Calculated properties

crystal  symmetry  method  calculated VBM–CBM gap [eV]
NiZnP  Pnma  DFT-r2SCAN  0.00